First-principles data

Calculations on gaseous MoCl3(NCMe)⁻ (triplet, rearranged, anion of: (acetonitrile)trichloromolybdenum) with ωB97X-D3(BJ) yield a d_min(Mo–Cl) of 2.315 Å and an interatomic distance d(Mo-N) of 2.018 Å.